DFT results

The reaction O-H* + MoCl5 → O-MoCl4* + HCl at a full inhibitor layer of (dimethylamino)dimethyl(octyl)silane (bound by SiMe2(nOct)(NMe2) + H* → SiC10H23* + C2H7N; 2.8 per nm²), less one molecule per cell, on a-SiO2 (4.1 OH/nm²) (1.45 nm² surface unit cell, gas-phase pressure of 10 Pa) was studied in transition-state theory on r2SCAN+rVV10 (remark: not checked against measurements; one patch of a glass that a learned potential made; the reference layer relaxed to a lower form; the slab has a lower form; with estimated vibrations), where its lg(r_net / s⁻¹) per site, competing pathways excluded, T = 250 °C equals -1.1, its lg(r_net / s⁻¹) per site, competing pathways excluded, T = 400 °C equals -1.4 and its lg(r_net / s⁻¹) per site, competing pathways excluded, T = 550 °C equals -1.5.

Within transition-state theory on r2SCAN+rVV10, the reaction [C4H9S]* + TiI4 → I* + [C4H9S]TiI3 at a full inhibitor layer of butanethiol (bound by BuSH → C4H9S* + ½ H2; 5.7 per nm²), less one molecule per cell, on clean (0001) facet of Ru (1.57 nm² surface unit cell, gas-phase pressure of 10 Pa) (remark: not checked against measurements; from a constrained structure, not a true saddle; the adsorbed precursor is ionized, so this holds only at about one per cell; the products lie above the transition state; the separated products may be too high; the top may be a constrained point on the way into the layer; with estimated vibrations) is found to have a lg(r_net / s⁻¹) per site, competing pathways excluded, T = 250 °C of 1.1, a lg(r_net / s⁻¹) per site, competing pathways excluded, T = 400 °C of 0.8 and a lg(r_net / s⁻¹) per site, competing pathways excluded, T = 550 °C of 0.5.

The reaction MoCl5 → MoCl5* (between the inhibitors) at a full inhibitor layer of butanethiol (bound by BuSH → C4H9S* + ½ H2; 5.6 per nm²), less one molecule per cell, on bare Cu(110) (1.08 nm² cell, gas at 10 Pa) was studied in transition-state theory on optB88-vdW//r2SCAN+rVV10 (remark: not checked against measurements; from a constrained structure, not a true saddle; the adsorbed precursor is ionized, so this holds only at about one per cell; the inhibitors move aside, over an unknown barrier; the top may be a constrained point on the way into the layer; with estimated vibrations), where its lg(r_net / s⁻¹) per site, competing pathways excluded, T = 250 °C equals 4.1, its lg(r_net / s⁻¹) per site, competing pathways excluded, T = 400 °C equals 3.0 and its lg(r_net / s⁻¹) per site, competing pathways excluded, T = 550 °C equals 0.0.

The reaction MoO2Cl2 → MoO2Cl* + Cl* at a full inhibitor layer of 1,2-ethanedithiol (bound by ethanedithiol → C2H5S2* + ½ H2; 3.4 per nm²) on bare (100) face of TiN (1.78 nm² surface unit cell, gas-phase pressure of 10 Pa) was studied in transition-state theory on rev-vdW-DF2//r2SCAN+rVV10 (remark: not checked against measurements; from a constrained structure, not a true saddle; the inhibitors move aside, over an unknown barrier; the product can fall back, so it assumes a further step that takes 1 s; the reference layer relaxed to a lower form; with estimated vibrations), where its lg(r_net / s⁻¹) per site, competing pathways excluded, T = 250 °C equals -7.3, its lg(r_net / s⁻¹) per site, competing pathways excluded, T = 400 °C equals -8.1 and its lg(r_net / s⁻¹) per site, competing pathways excluded, T = 550 °C equals -9.2.

Within transition-state theory on optB88-vdW//r2SCAN+rVV10, the reaction [C4H9S]* + Al(iBu)3 → iBu* + [C4H9S]Al(iBu)2 (Al(iBu)3 = triisobutylaluminium) at a full inhibitor layer of butanethiol (bound by BuSH → C4H9S* + ½ H2; 6.1 per nm²) on bare W(110) (1.48 nm² cell, gas at 10 Pa) (remark: not checked against measurements; an inhibitor lifts off the surface, over an unknown barrier; from a constrained structure, not a true saddle; the final products' energy is unknown; with estimated vibrations) is found to have a lg(r_net / s⁻¹) per site, competing pathways excluded, T = 150 °C of -60.9, a lg(r_net / s⁻¹) per site, competing pathways excluded, T = 250 °C of -50.0 and a lg(r_net / s⁻¹) per site, competing pathways excluded, T = 350 °C of -42.5.

The reaction Ru(EtCp)2 → Ru(EtCp)* + EtCp* (Ru(EtCp)2 = bis(ethylcyclopentadienyl)ruthenium) at a full inhibitor layer of aniline (bound by aniline → aniline*; 3.3 per nm²) on amorphous HfO2 with 6.7 × 10¹⁴ F atoms/cm² (1.19 nm² surface unit cell, gas-phase pressure of 10 Pa) was studied in transition-state theory on HSE06-D3(BJ)//r2SCAN+rVV10 (remark: not checked against measurements; from a constrained structure, not a true saddle; one patch of a glass that a learned potential made; the final products' energy is unknown; the slab has a lower form; with estimated vibrations), where its lg(r_net / s⁻¹) per site, competing pathways excluded, T = 150 °C equals -50.0, its lg(r_net / s⁻¹) per site, competing pathways excluded, T = 250 °C equals -40.7 and its lg(r_net / s⁻¹) per site, competing pathways excluded, T = 350 °C equals -34.3.